First-principles data

## Mo3O5 (P-3, No. 147)
r2SCAN+U results
calculated density: 6.53 g/cm³
energy relative to competing phases: 49 meV/atom

## BiTeS4 (P-1)
r2SCAN+rVV10 results
calculated density: 4.41 g/cm³
energy relative to competing phases: 56 meV/atom
cohesive energy Ec: 3.03 eV per atom

## La2TiO5 (Pnma)
r²SCAN results
calculated density: 5.44 g/cm³
cohesive energy Ec: 7.02 eV per atom
measured: density = 5500 kg/m³

## Ta5AuC4 (P63/mmc, No. 194)
r²SCAN results
calculated density: 15.17 g/cm³
energy relative to competing phases: 39 meV/atom
cohesive energy Ec: 7.97 eV per atom
electronic density of states at the Fermi level N(EF): 0.49 per eV per atom

## Mn2Sn2O5 (P21/c, No. 14)
r2SCAN+U+rVV10 results
calculated density: 5.79 g/cm³
energy relative to competing phases: 57 meV/atom

## SrAg3GaSe4 (C2/m, No. 12)
r²SCAN results
calculated density: 6.20 g/cm³
energy relative to competing phases: 40 meV/atom
cohesive energy Ec: 3.37 eV per atom

## Ti2CO2 (C2/c, No. 15)
r2SCAN+rVV10 results
calculated density: 4.38 g/cm³
energy relative to competing phases: 295 meV/atom
cohesive energy Ec: 6.81 eV per atom

## Bi2Mn2O3S2 (I-4m2, No. 119)
r2SCAN+rVV10 results
calculated density: 7.28 g/cm³
cohesive energy Ec: 4.25 eV per atom

## Y3O3TeCl (P4mm, No. 99)
r2SCAN+rVV10 results
calculated density: 5.25 g/cm³
energy relative to competing phases: 146 meV/atom
cohesive energy Ec: 6.41 eV per atom
electronic density of states at the Fermi level N(EF): 0.12 per eV per atom

## Zr6Si (P4/nbm, No. 125)
r²SCAN results
calculated density: 6.26 g/cm³
energy relative to competing phases: 90 meV/atom
cohesive energy Ec: 5.81 eV per atom
electronic density of states at the Fermi level N(EF): 1.12 per eV per atom

## YTiN (C2, No. 5)
r²SCAN results
calculated density: 5.07 g/cm³
energy relative to competing phases: 64 meV/atom
cohesive energy Ec: 5.85 eV per atom
electronic density of states at the Fermi level N(EF): 0.44 per eV per atom

## Ge3N4 (P21/m)
r²SCAN results
calculated density: 4.91 g/cm³
energy relative to competing phases: 402 meV/atom
cohesive energy Ec: 4.16 eV per atom
measured: Ge3N4 (hexagonal): density = 5.25 g/cm³ (powder, 298 K)

## MnPdGe2 (P31m, No. 157)
r²SCAN results
calculated density: 7.38 g/cm³
energy relative to competing phases: 55 meV/atom
cohesive energy Ec: 4.02 eV per atom
electronic density of states at the Fermi level N(EF): 0.31 per eV per atom

## Pt3Zn5Sn2 (P63/mmc)
r²SCAN results
calculated density: 10.68 g/cm³
energy relative to competing phases: 51 meV/atom
cohesive energy Ec: 3.52 eV per atom
electronic density of states at the Fermi level N(EF): 0.31 per eV per atom

## MgFe3AlZrO9 (P3c1, No. 158)
r²SCAN results
calculated density: 4.73 g/cm³
energy relative to competing phases: 114 meV/atom
cohesive energy Ec: 5.81 eV per atom

## CrRu2Ir (Cmcm, No. 63)
r²SCAN results
calculated density: 13.68 g/cm³
energy relative to competing phases: 27 meV/atom
cohesive energy Ec: 5.90 eV per atom
electronic density of states at the Fermi level N(EF): 0.71 per eV per atom

## TiSnWO7 (P-1)
r²SCAN results
calculated density: 6.65 g/cm³
energy relative to competing phases: 22 meV/atom
cohesive energy Ec: 6.04 eV per atom

## La2NiSi (Amm2, No. 38)
r²SCAN results
calculated density: 6.26 g/cm³
energy relative to competing phases: 33 meV/atom
cohesive energy Ec: 4.86 eV per atom
electronic density of states at the Fermi level N(EF): 0.66 per eV per atom

## Sc2Be3C3 (P63/mmc, No. 194)
r2SCAN+rVV10 results
calculated density: 3.33 g/cm³
energy relative to competing phases: -41 meV/atom
cohesive energy Ec: 5.92 eV per atom

## Co3Ni4Pt (P4/mmm)
DFT-LDA results
calculated density: 11.73 g/cm³
energy relative to competing phases: 37 meV/atom
electronic density of states at the Fermi level N(EF): 1.31 per eV per atom

## ZnZrN (P4/nmm, No. 129)
r²SCAN results
calculated density: 7.23 g/cm³
energy relative to competing phases: 232 meV/atom
cohesive energy Ec: 5.05 eV per atom
electronic density of states at the Fermi level N(EF): 0.32 per eV per atom

## Ba6Ni3Sc2IrO18 (R-3m, No. 166)
r2SCAN+U results
calculated density: 6.60 g/cm³

## SnMoN2 (P-6m2, No. 187)
r2SCAN+rVV10 results
calculated density: 8.41 g/cm³
energy relative to competing phases: 259 meV/atom
cohesive energy Ec: 4.88 eV per atom
electronic density of states at the Fermi level N(EF): 0.26 per eV per atom

## Ba2SbI (R-3m, No. 166)
r²SCAN results
calculated density: 4.68 g/cm³
energy relative to competing phases: -31 meV/atom
cohesive energy Ec: 3.65 eV per atom